DFT results

GaPbIO₆ (P312) by r2SCAN+rVV10 => formation energy -1.26 eV/atom
In₄Sn₃ (R3̄m) by DFT-r2SCAN => formation energy 0.07 eV/atom
Sc2HfNiCu2Al3 (Ima2) by DFT-PBEsol => formation energy -0.53 eV/atom
Na₂LiSbS₄ (I4̄) by WC (remark: doubtful: it includes the strain energy of another functional's geometry) => formation energy -0.88 eV/atom
V₂CrCo₉ (P4/mmm) by DFT-r2SCAN (remark: doubtful: the reference from which the result counts may be unsound) => formation energy 0.09 eV/atom
Sc₆Bi₂SbTe₃ (C2/m) by DFT (LDA) (remark: doubtful: it includes the strain energy of another functional's geometry) => formation energy -1.08 eV/atom
L21 TiFe₂Si by OFR2 => formation energy -0.70 eV/atom
Mg3In2Sn3 (Immm) by DFT-PBEsol => formation energy -0.12 eV/atom
Sr₂Ti₂O₅ (Pmmm) by DFT-r2SCAN => formation energy -3.24 eV/atom
PdCo₂Si₄ (R3̄m) by MACE-MPA-0 (machine-learned potential) => formation energy -0.46 eV/atom
Mg4CrSTe4 (I-4) by AM05 (remark: doubtful: it includes the strain energy of another functional's geometry) => formation energy -0.62 eV/atom
HfMoVTe6 (P3m1) by optB88-vdW (remark: doubtful: it includes the strain energy of another functional's geometry) => formation energy -0.35 eV/atom